Calculated properties

| formula | space group | case | method | remark | calculated band gap Eg [eV] | measured |
|---|---|---|---|---|---|---|
| SnWMoS₆ | No. 8 | +1% [010] uniaxial strain | mBJ | - | 0.57 | - |
| Ag₃AlGa₂O₆ | No. 12 | - | hybrid DFT (HSE06) | - | 1.76 | - |
| alpha-tin(II) sulfide | No. 62 | - | DFT (PBEsol) | doubtful: it relaxed to a cell whose proportions differ from the given one's by over 8% | 0.54 | band gap = 1.1 eV (orthorhombic, approximate) |
| Al₂PAs | No. 26 | P = 2 GPa | DD-RSH-CAM | - | 2.44 | - |
| ScAg₃As₂O₈ | No. 12 | P = 8 GPa | LAK | - | 1.64 | - |
| Eu₃Bi₂ | No. 164 | - | HSE12s | doubtful | 0.35 | - |
| Cs₃Rb₂CuSb₂ | No. 166 | - | HISS | - | 1.82 | - |
| K₂Na₃H₅ | No. 12 | - | GW (G₀W₀@r2SCAN) | - | 5.77 | - |
| LiNi2P2 | Fmmm | - | hybrid DFT (HSE06) | - | 0.00 | - |
| tetraphosphorus triselenide | No. 166 | - | r2SCAN+rVV10 | - | 0.00 | - |
| Ag₄S₃O₃ | No. 1 | P = 2.5 GPa | DFT-LDA | doubtful: the gap is so narrow that the bands may be crossed or inverted | 0.09 | - |
| AgAuIn₂ | No. 38 | cell parameters taken from AgZnIn₂ | hybrid DFT (HSE06) | - | 0.00 | - |